compound, symmetry, case, theory, remark, result
Co7 Ge3 Si3 Zr4, "R3m, No. 160", "neutral Co_Zr center (13-fold site), 34 atoms/cell", optPBE-vdW, -, mean density of states in a window of roughly ±0.4 eV centred on E_F 0.551 states/eV per atom; spin polarisation near the Fermi level -4.18 %; cell spin magnetic moment 2.602 Bohr magnetons; largest on-site spin moment 1.381 Bohr magnetons
Ti2Pt9Zn, P4/mmm, "Co substituting for Pt (site 4 of 4), 1 in 18", PBEsol, -, mean density of states in a window of roughly ±0.4 eV centred on E_F 0.553 states/eV per atom; spin polarisation near the Fermi level -12.58 %; cell spin magnetic moment 1.592 Bohr magnetons; largest on-site spin moment 1.322 Bohr magnetons
Bi1 Ge2 Sc1 Te5, "R3m, No. 160", -, r2SCAN, -, mean density of states in a window of roughly ±0.4 eV centred on E_F 0.214 states/eV per atom
Ge4 Ir5 Sr2, "Fmmm, No. 69", "neutral V_Ir center (site 1 of 3), 33 atoms/cell", r2SCAN, -, mean density of states in a window of roughly ±0.4 eV centred on E_F 0.367 states/eV per atom
B6 Tb1, "Pm-3m, No. 221", -, HSE06, "doubtful: the cells may be in different spin or electronic states, so their differences needn't come from the stated change", mean density of states in a window of roughly ±0.4 eV centred on E_F 0.576 states/eV per atom; spin polarisation near the Fermi level -82.89 %; largest on-site spin moment 5.849 Bohr magnetons
Ir1 Li1 O6 Sr3, "R-3c, No. 167", -, TM, -, mean density of states in a window of roughly ±0.4 eV centred on E_F 0.346 states/eV per atom; spin polarisation near the Fermi level -70.62 %; largest on-site spin moment 1.119 Bohr magnetons
O9 Sc1 Sr3 Ti2, "P-3m1, No. 164", "neutral V_Ti center, 30 atoms/cell", r2SCAN+SOC, -, mean density of states in a window of roughly ±0.4 eV centred on E_F 0.818 states/eV per atom
Ta2W3S10, P1, -, rVV10, -, mean density of states in a window of roughly ±0.4 eV centred on E_F 0.352 states/eV per atom
A15 Ti3Pt, -, -, SOGGA, -, mean density of states in a window of roughly ±0.4 eV centred on E_F 1.252 states/eV per atom
A15 Mo3Ge, -, -, LDA, -, mean density of states in a window of roughly ±0.4 eV centred on E_F 0.510 states/eV per atom
Ru1 Ta8, "I4/mmm, No. 139", -, r2SCAN, -, mean density of states in a window of roughly ±0.4 eV centred on E_F 0.925 states/eV per atom
C1 Ga1 Ta2, "R3m, No. 160", "Zn_Ga center, doped with 25% zinc", optPBE-vdW, -, mean density of states in a window of roughly ±0.4 eV centred on E_F 0.326 states/eV per atom